Simulation summary

Q: What does DD-PBE0 on HSE06 geometries give for the point defect Rhᵢ in β-Si₃N₄ (charge +1, spin 1, about S6 symmetry, nucleus: Rh with 6 N at 2.46 Å and 6 Si at 2.81 Å, part of the defect and with the most spin)?
A: The net spin on the atom (in its Voronoi cell) is 1.641 electrons.

Q: What does TASK give for nitrogen vacancy near the Al₂SiO₅/GaN(0001) interface (depth 0.8 Å in GaN, interface 2 = N-polar (000-1) GaN meeting Al₂SiO₅, 3 Ga + 1 Si nearest neighbours) (remark: one site in one model; not converged with the cell's size; the same calculation in HSE06 missed its lab check)?
A: The effective correlation energy U (charge -2) is 0.23 eV.

Task: estimate the ωB97M-V/C-PCM//B3LYP-D4 result for the aqueous cleavage of the Ge-Ge bond of Ge(OGeH3)2(GeH3)-GeH3 (a cluster model of germanium under its native oxide) by F⁻ (explicit solvation by 3 extra waters, 1 molar etchant, direct channel, not via an adduct) (remark: this method missed its lab check; ωB97M-V's barriers for Ge and SiGe are far above those from measured etch rates).
Answer: Gibbs energy barrier at 25 °C (largest rise from the reactants or any minimum reached first) 113.4 kJ/mol and log10 of the Eyring rate per bond in s⁻¹ (25 °C, 1 mol/L of etchant) -7.1

Task: estimate the ωB97M-V//ωB97X-D3(BJ) result for the gas-phase ligand exchange Rh(hfac)(CO)2 + Si2H6 → RhH(CO)2 + CF3C(O)CHC(CF3)OSiH2SiH3 (hfac: hexafluoroacetylacetonate).
Answer: Eckart tunneling factor at the highest transition state (100 °C) 1, Eckart tunneling factor at the highest transition state (200 °C) 1, Eckart tunneling factor at the highest transition state (300 °C) 1 and Eckart tunneling factor at the highest transition state (400 °C) 1

Q: What does transition-state theory with Eckart tunneling on r2SCAN-D4//ωB97X-D3(BJ) give for Hf(CH₃O)₃I + HI → Hf(CH₃O)₂I₂ + CH₃OH (gas-phase protonolysis) (remark: the same calculation in ωB97M-V missed its lab check on rates)?
A: The log10 of the rate constant in cm³ molecule⁻¹ s⁻¹ (100 °C, high-pressure limit) is -13.2, the log10 of the rate constant in cm³ molecule⁻¹ s⁻¹ (200 °C, high-pressure limit) is -13.3, the log10 of the rate constant in cm³ molecule⁻¹ s⁻¹ (300 °C, high-pressure limit) is -13.4 and the log10 of the rate constant in cm³ molecule⁻¹ s⁻¹ (400 °C, high-pressure limit) is -13.4.

Task: estimate the HISS result for N_O in amorphous In-Zn oxide (In:Zn = 1:2) (remark: a learned potential made the glass; not checked against measurements, and a related check on crystals missed; a single hole may be bound too weakly).
Answer: standard deviation over sites of the transition level (+1/0) 0.50 eV and standard deviation over sites of the transition level above valence band (+1/0) 0.50 eV

Task: estimate the harmonic transition-state theory on r2SCAN+rVV10//rev-vdW-DF2 result for CH₃CH₂I(ads) → C₂H₅(ads) + I(ads) on Ru(0001) at a CH₂CHCHCH₂ precoverage of 2.0 nm⁻² (A = 1.02 nm²) (remark: the same calculation in rev-vdW-DF2 missed its lab check on clean surfaces' barriers; the barrier may be too low, as DFT didn't follow the whole path).
Answer: log10 of the forward rate constant in s⁻¹ (200 °C) 13.0, log10 of the forward rate constant in s⁻¹ (300 °C) 13.1, log10 of the forward rate constant in s⁻¹ (400 °C) 13.1 and log10 of the backward rate constant in s⁻¹ (300 °C, per site at unit coverages) -3.5

Q: What does rev-vdW-DF2 give for the reaction MoH2(EtCp)2* → MoH2(cyclo[C(CH2CH2)CHCHCHCH])(EtCp)* + H* on Mo(110) precovered with 9.1 H per nm² (A = 1.75 nm²)?
A: The C-H distance in the transition state (breaking bond) is 1.55 Å, the magnitude of the transition state's imaginary frequency (rigid slab) is 1015 cm-1, the net Bader charge on the adsorbate in the transition state is -1.64 e and the zero-point correction to the forward barrier is -0.15 eV.

Q: What does r2SCAN with semicore states give for an O atom (bonded to 3 Ga at 1.84 to 2.03 Å) in non-crystalline Ga₂O₃ (pristine, quenched model 7) (remark: such values missed their lab check; a learned potential made the glass)?
A: The quadrupole coupling C_Q of ¹⁷O is 5.38 MHz.

Q: What does hybrid DFT (HSE06) give for Mg on Hf's site next to interstitial Cu in monoclinic HfO2 (P21/c) (charge +2, spin 1/2, about C1 symmetry, nucleus: O with 2 Hf at 2.12 to 2.17 Å and 1 Mg at 2.15 Å, with the most spin)?
A: The principal ¹⁷O hyperfine value (smallest in size) is 76.6 MHz, the principal ¹⁷O hyperfine value (middle in size) is 77.1 MHz, the principal ¹⁷O hyperfine value (largest in size) is -288 MHz and the core-polarization part of the isotropic ¹⁷O hyperfine coupling is 103 MHz.

Task: estimate the r2SCAN ΔSCF result for a Zn atom (with a share of the trapped electrons; neighbours O at 1.91, 1.93 and 2.45 Å; nearest metal Ga at 2.39 Å; 2.9 Å from the defect) at interstitial H (charge -1; as a hydroxyl; nearest metals Ga at 2.5 Å, Zn at 2.6 Å, Ga at 2.7 Å, Zn at 2.7 Å and Zn at 2.9 Å) in amorphous Ga-Zn oxide (Ga:Zn = 2:1) (remark: not checked against measurements; a learned potential made the glass; metals trap two of the electrons; includes a lasting rearrangement of the glass; without the cell's charged background, about 0.2 eV higher per unit of positive charge).
Answer: core-level Zn 2p binding-energy shift (relative to its element's mean in the defect-free film) -0.26 eV

Task: estimate the hybrid DFT (HSE06) result for the point defect Co_{In} in ordered In₀.₂₅Al₀.₇₅As (P-43m, #215) (alloy with an ordered atomic arrangement).
Answer: distance from the Co atom to its nearest neighbour, As (charge 0) 2.44 Å, displacement of the Co atom from the lattice site (charge 0) 0.01 Å, distance from the Co atom to its nearest neighbour, As (charge -1) 2.44 Å and displacement of the Co atom from the lattice site (charge -1) 0.01 Å

Task: estimate the DFT (r2SCAN) result for an In atom (with a share of the trapped electrons; neighbours O at 2.14, 2.15 and 2.35 Å; nearest metal Zn at 2.71 Å; 3.26 Å from the defect) at interstitial H (charge -1; as a hydroxyl; nearest metals Ga at 2.3 Å, Zn at 2.4 Å, In at 2.9 Å, Zn at 3.1 Å and In at 3.3 Å) in amorphous mixed oxide of indium, gallium and zinc in the atomic proportions 2:1:2 (remark: not checked against measurements; a learned potential made the glass; the structure isn't a minimum in HSE06; metals trap two of the electrons, and in HSE06 such forms are almost never as stable as charge +1; includes a lasting rearrangement of the glass; without the cell's charged background, about 0.2 eV higher per unit of positive charge; with the core hole its sign may differ).
Answer: initial-state In 1s binding-energy shift (relative to its element's mean in the defect-free film) 0.26 eV and initial-state In 1s binding-energy shift (relative to the same atom without the defect) 0.99 eV

Q: What does rev-vdW-DF2//r2SCAN+rVV10 give for the reaction I* + H* → HI(g) (recombinative desorption) at an adatom and the nearest rest atom (Ge-I and Ge-H) on otherwise clean Si(111)-(2×2) with adatoms (surface supercell of 1.54 nm²) (remark: not checked against measurements)?
A: The reaction energy (to the separated products) is 1.65 eV.

Task: estimate the r2SCAN molecular dynamics result for one impact of a neutral 35 eV Ar atom on bare amorphous InGaZnO4 (incident along the normal, aimed at a point 0.1 Å from the middle of the widest gap between the top atoms, on a line that passes 1.13 Å from O 1.8 Å below the top and 1.83 Å from Zn 2.4 Å below the top, slab at 0 K, depths below the host's highest atom, negative above it) (remark: one trajectory, not a mean; a learned potential made the glass).
Answer: distance from the projectile to its nearest atom (at 351 fs) 3.78 Å

Task: estimate the optB88-vdW on rev-vdW-DF2 geometries result for an ordered monolayer of the carboxylic acid C8H8O2 (R-COOH → RCOO* + ½ H2, R = benzyl) on clean tungsten (110) surface (Γ = 3.54 molecules nm⁻², 1/cell) (remark: not checked against measurements).
Answer: reaction energy per molecule (from the uncoated surface and the gas, negative if favourable) -2.88 eV

Q: What does r2SCAN+rVV10 give for P21/c HfO₂ with 6.25% of the cations replaced by Y and 6.25% by Nb (in-plane lattice fixed to the polar phase's (001) plane at 0% biaxial strain, most stable orientation of this phase, one Hf₂₈Y₂Nb₂O₆₄ special quasirandom structure) (remark: not checked against measurements)?
A: The energy relative to the polar Pca21 film is -31.0 meV per formula unit.

Task: estimate the hybrid DFT (HSE06) result for F_i point defect near the interface of a-Al₂O₃ on a-InGaZn₄O₇ (5.3 Å into the amorphous Al2O3 from interface 1, bonded to 2 Al at charge +1, bonded to 1 Al at charge -1, Fermi level at the VBM of amorphous InGaZn4O7, against F2 molecules) (remark: one site in one model; includes a wider rearrangement of the stack; not checked against measurements).
Answer: formation energy (charge +1) -1.60 eV and formation energy (charge 0) -0.61 eV

Q: What does optB88-vdW//rev-vdW-DF2 give for the reaction Ru(chd)(CO)3* → Ru(CO)3* + chd* on Al-terminated RuAl(100) precovered with 22.3 Ru per nm² (1.61 nm² cell, chd: 1,3-cyclohexadiene) (remark: the same calculation in rev-vdW-DF2 missed its lab check on clean surfaces' barriers; the barrier may be too high, as the path starts above the reactants' lowest state; the program warned about an electronic state; the search may have missed a lower arrangement of the layer; the clean surface's value is doubtful; it binds differently on the clean surface)?
A: The energy of the transition state less that on the clean surface, both relative to the gas is -4.15 eV.

Q: What does hybrid DFT (HSE06) give for the Ge_{Ga}–Mn_{Ga} center in hexagonal GaN (spin magnetic moments of 4 and 5 μB in charge states +1 and 0, respectively) (remark: such barriers missed their lab check, and real ones can be far lower)?
A: The classical capture barrier from the configuration-coordinate curves (electron capture at charge +1) is 0.54 eV, the Marcus capture barrier (electron capture at charge +1) is 0.64 eV and the Marcus capture barrier (hole capture at charge 0) is 0.10 eV.

Task: estimate the HSE06 ΔSCF on r2SCAN geometries result for the O_{S}–Ta_{Mo} center in 2H-MoS₂ (P6₃/mmc, #194) (2H polytype, at the measured lattice, charge -1, atom: Mo with 1 O at 2.08 Å and 5 S at 2.39 to 2.42 Å, 2.1 Å from the defect) (remark: such values missed their lab check, which had only other elements).
Answer: core-level Mo 3d binding-energy shift (relative to the perfect crystal) -0.29 eV

Q: What does ωB97M-V/SMD//B3LYP-D4 with no outer waters give for the aqueous conversion of [Sc(C3H3O4)(H2O)5]²⁺ (pentagonal bipyramidal, singlet, ligand bound by 2 carboxyl O, protonated at carboxyl O) to [Sc(C3H3O4)(H2O)6]²⁺ (capped trigonal prismatic, singlet, ligand bound by 1 carboxyl O, protonated at carboxyl O) (balanced by liquid water; ligand, in any protonation state: malonate) (remark: not checked against measurements)?
A: The standard Gibbs energy change at 25 °C is 15.6 kJ/mol.

Task: estimate the LC-ωPBE-D3(BJ)/SMD//B3LYP-D4 result for Si–N bond cleavage in Si(NH₂)(OH)₂-NH₂ (a silicon nitride cluster model) by OH⁻ with N(CH₃)₄⁺ in aqueous solution (3 more waters included explicitly, 1 mol dm⁻³ etchant with its components already associated, proceeds associatively) (remark: this method missed its lab check; in ωB97M-V/SMD it lies below a neighboring minimum, so is no barrier from that side).
Answer: Gibbs energy of the third transition state relative to the separated reactants (Si-N breaks and H transfer, 25 °C) 10.5 kJ/mol

Task: estimate the DFT (r2SCAN) result for Cu migration by the vacancy mechanism in TaN (P-62m) (on Ta's site, paired with a vacancy of Ta) (remark: this method missed its lab check; may not be converged with the cell's size).
Answer: activation energy of diffusion at a fixed vacancy concentration 3.84 eV

Q: What does RPBE//rev-vdW-DF2 give for N adatom on the Ir(111) surface with an initial N areal density of 5.8 nm⁻² (A = 1.03 nm²) (remark: the same calculation in rev-vdW-DF2 missed its lab check on clean surfaces)?
A: The formation energy (against NH3(g) and H2(g)) is 1.83 eV and the change in adsorption energy from the clean surface (positive if weaker) is 0.92 eV.

Q: What does DFT (r2SCAN) give for one boron atom introduced into the amorphous Ti₃₅Al₁₅N₅₀ structure (in one cell, at the most stable site, with nearby atoms N 1.44, Ti 2.06, Al 2.19, Ti 2.19, Ti 2.24, Ti 2.38 Å away) (remark: a most stable site has a host atom moved to another place, and a lower one may have been missed; a learned potential made the glass)?
A: The Bader charge of B is -0.69 e, the rough partial volume of B is 6.7 Å³, the change in the cell's magnetic moment on adding B is -0.25 μB and the largest displacement of a host atom (one of N) is 2.77 Å.

Task: estimate the r2SCAN ΔSCF result for the nearest metal to an H on metal at an O vacancy holding one H (charge -1; with two electrons trapped on metals) in amorphous In-Ga-Zn oxide (In:Ga:Zn = 1:1:2) (remark: not checked against measurements; a learned potential made the glass; some sites may ionize in a larger cell; some sites include a lasting rearrangement of the glass; most sites are probably less stable than at charge +1).
Answer: scatter (1σ) of the core-level Zn 2p binding-energy shift (over 18 sites where that is Zn) 0.32 eV

Q: What does HSE06 (relaxed in HSE06) give for F on O's site in amorphous In-Ga-Zn oxide (In:Ga:Zn = 3:1:1) (remark: a learned potential made the glass; not checked against measurements; a lower hop is often missed; one hop doesn't show how mobile it is)?
A: The standard deviation over sites of the lowest single-hop barrier (charge +1, F moves to another place) is 0.70 eV.

Task: estimate the PBEsol on HSE06 geometries result for the Ga_{Hf}–Ti_{Hf} center in ordered Hf₀.₅Zr₀.₅O₂ (Pc, #7) (polar orthorhombic phase, Hf and Zr in alternate (001) planes, charge 0, spin 1/2, about C1 symmetry, nucleus: O with 2 Hf at 2.06 to 2.13 Å and 1 Zr at 2.17 Å, 4.77 Å from the atom with the most spin) (remark: a lower, rearranged state exists).
Answer: isotropic ¹⁷O hyperfine coupling a -4.74 MHz, axial ¹⁷O hyperfine coupling b (A∥ = a + 2b) -8.36 MHz, quadrupole coupling eQVzz/h of ¹⁷O 0.68 MHz and net spin on the atom (in its Voronoi cell) 0.052 electrons

Q: What does HSE06 (partly with r2SCAN force constants) + T-matrix and Boltzmann transport give for the point defect W_{In} in zinc blende InP (charge state q = 0, spin S = 1/2, defect density 1×10²⁰ cm⁻³) (remark: the same calculation in r2SCAN missed its lab check; leaves out scattering by the defect's spin or reorientation; from a small supercell, whose images affect the defect strongly)?
A: The lattice thermal conductivity at 300 K (with only the defect's mass change) is 37.3 W/(m K) and the lattice thermal conductivity at 300 K (with only the defect's force-constant change) is 34.1 W/(m K).

Task: estimate the r2SCAN with semicore states result for an O atom (bonded to 2 Ga and 1 Zn at 1.85 to 1.99 Å) in amorphous mixed oxide of indium, gallium and zinc in the atomic proportions 1:4:1 (pristine, quenched model 8) (remark: such values missed their lab check; a learned potential made the glass).
Answer: quadrupole coupling C_Q of ¹⁷O 5.62 MHz

Task: estimate the DFT (r2SCAN) result for cobalt segregated at the Mo(110)∥N-terminated wz-AlN(000-1) coincidence interface (on the most strongly compressed Mo site, 0.84 nm²/solute, 6:5 matched surface cells, rotated 19.5°, AlN strained by 1.4%/-0.6%) (remark: not checked against measurements; an idealized interface, with no sites tried inside the AlN).
Answer: segregation energy from a substitutional site in bulk Mo (negative if bound) -0.54 eV